{"formula": "BH2 on Mo(321) with 3.6 preadsorbed N(CH3)2 per nm²", "case": "in-plane cell area 1.11 nm²", "xc": "rev-vdW-DF2", "remark": "the layer rearranges into a higher form than its reference, and a lower one may exist", "shortest bond from adsorbate B to surface Mo [Å]": 2.27, "shortest bond from adsorbate H to surface Mo [Å]": 1.93, "longest B-H bond length within the adsorbate [Å]": 1.31}